Computed values

We ran DFT (r2SCAN) on oxygen interstitial in a-InGaZnO₄ (peroxide site, bond lengths at q = 0: O(1)–Ga 1.91 Å, O(1)–In 2.63 Å, O(2)–In 2.17 and 2.24 Å) (remark: a learned potential made the glass; not checked against measurements, and a related check on crystals missed; a single hole may be bound too weakly; one site in one model; includes a lasting rearrangement of the glass; a lower form of another sort isn't counted) and found that its effective U parameter (correlation energy) is -0.87 eV.